Simulation summary

At the r²SCAN level, Pd5AuSe8 (F-43m) shows a N_4d(E_F) of Pd in states/(eV·Pd atom) of 0.43, a N_5d(E_F) of Au in states/(eV·Au atom) of 0.24 and a N_4p(E_F) of Se in states/(eV·Se atom) of 0.48.

According to r²SCAN, Na₂LuMoO₄(PO₄) (Ibca) has an average net Bader charge per Na atom of 0.91 e, an average net Bader charge per Lu atom of 2.29 e, an average net Bader charge per Mo atom of 2.71 e, an average net Bader charge per P atom of 3.88 e and an average net Bader charge per O atom of -1.34 e.

At the r²SCAN level, LaAlO₃ (P1̄) shows a m_e* at 14° from [11̄1] of 0.83 mₑ, a m_e* at 13° from [011] of 1.0 mₑ and a m_e* at 12° from [110] of 1.2 mₑ.

At the r²SCAN level, BiMgS₂Cl (C2/m) shows a principal component of the electric field gradient at the bismuth site of -31.5 ×10²¹ V/m², an EFG asymmetry parameter η at the Bi site of 0.21, a magnitude of the Bi quadrupole coupling constant of 321 MHz, a highest ν_NQR(Bi) of 53.3 MHz, a principal component of the electric field gradient at the chlorine site of -4.95 ×10²¹ V/m² and an EFG asymmetry parameter η at the Cl site of 0.64.

According to r²SCAN, Zr4Rh7Ga6 (Im-3m) has a N_4d(E_F) of Zr in states/(eV·Zr atom) of 1.20, a N_4d(E_F) of Rh in states/(eV·Rh atom) of 0.76, a N_4s(E_F) of Ga in states/(eV·Ga atom) of 0.031 and a N_4p(E_F) of Ga in states/(eV·Ga atom) of 0.49.

At the r2SCAN+U level, YPu3O8 (R-3m) shows a formation energy of -3.54 eV per atom.

At the r²SCAN level, Rb2Mo(IO3)6 (R-3) shows a rate of change of the band gap with pressure of 8.5 meV/GPa, a calculated volumetric deformation potential of the energy gap of -0.23 eV, a calculated hydrostatic deformation potential of the lowest direct gap (dE/d ln V) of -0.23 eV, a d ln μ/d ln V of the magnetic moment μ of 0.06 and a hydrostatic bulk modulus of 26.7 GPa.

At the r²SCAN level, CaYMg₂ (P4/mmm) shows a Bader volume averaged over Ca sites of 18.0 Å3, a Bader volume averaged over Y sites of 25.4 Å3 and a Bader volume averaged over Mg sites of 37.2 Å3.

At the r²SCAN level, Ca₂SiF₈ (C2/m) shows a Pugh ratio (K/G) of 3.21, a longitudinal sound velocity of 5.86 km/s, a v_t of 2.75 km/s, an average elastic wave velocity v_m of 3.09 km/s, a Debye temperature (Θ_D) of 400 K and a minimal lattice thermal conductivity (k_min) of 1.2 W/(m K).

At the r2SCAN+rVV10 shifted to the HSE06 gap level, C₅H₄CdN₁₀ (P1̄) shows a refractive index at 589 nm for light polarized almost perpendicular to the bc plane of 1.62, a n (λ = 589 nm, E at 19° to c) of 1.80 and a real part of the refractive index at 589 nm with the electric field 34° off the b axis of 2.34.

At the HSE06 level, VFe₂Co (Fm3̄m) shows a calculated band-gap energy of 0.00 eV.

At the r2SCAN+rVV10 level, Ca₄SbI₅ (C2/m) shows an electron effective mass for density of states calculations of 0.74 mₑ, a conduction band effective density of states N_c at 300 K of 1.6e+19 per cm³, a ΔE to next CB of 0.56 eV, a hole effective mass of 0.78 mₑ, a hole DOS mass m_dh of 1.7 mₑ and an effective valence band density of states (300 K) of 5.6e+19 per cm³.

At the r²SCAN level, Mg₂RhSn₂ (C2/m) shows a Rh–Sn nearest-neighbor distance of 2.62 angstrom and a Mg–Rh nearest-neighbor distance of 2.82 angstrom.

At the r²SCAN level, Sc₃MgIn₄ (I4/mmm) shows a formation energy of -0.47 eV per atom.

At the r²SCAN level, V₆IrAl (Pm3̄) shows a bare intraband plasma frequency ħω_p of 3.01 eV, an energy of the lowest plasmon mode of 17.54 eV, a localized surface plasmon resonance quality factor −ε_1/ε_2 at 633 nm of 0.14, a solar-weighted absorptance of an optically thick sample of 34 %, a visible transmittance T_vis at a film thickness of 10 nm of 13 % and an average imaginary part of the interband relative permittivity (800–2500 nm) of 64.

At the r2SCAN+U level, Sr₂GdCu₂NbO₈ (I4/mcm) shows a magnetic moment of 0.00 μ_B/atom.